Simulation summary

Formula	Symmetry	System	Functional	Result
Pt2CuAl	P4/mmm	neutral Pt-on-Al antisite, 32-atom cell, from the pure elements	r²SCAN	formation energy E_f 2.8 eV
AuMg15C24	Cm	-	HSE	computed largest eigenvalue gap in the neighborhood of the Fermi level 0.883 eV; computed HOMO-LUMO energy gap ΔEHL 0.362 eV; largest atomic spin magnetic moment 0.173 Bohr magnetons